DFT results

crystal & space group & functional & remark & bulk modulus [GPa] \\
\hline
VAu$_{2}$ & P6/mmm, no. 191 & PBEsol & not the ground state; doubtful & 194 \\